Simulation summary

gaseous BBr3(PMe3)⁺, doublet, cation of: tribromo(trimethylphosphine)boron by ωB97X-D3(BJ) => E_ZPE 3.330 eV